{"compound": "C on O's site with added F near the interface of amorphous SiO2 on amorphous InGaZnO4", "system": "1.7 Å into the amorphous InGaZnO4 from interface 1", "method": "HSE", "remark": "one site in one model; one charge is only metastable; the glass itself may hold the carrier; the passivant doesn't stay bonded at the defect; includes a wider rearrangement of the stack; this method missed its lab check", "+1/0 trap level above the valence band edge of amorphous InGaZnO₄ [eV]": 2.67, "0/-1 trap level above the valence band edge of amorphous InGaZnO₄ [eV]": 2.66}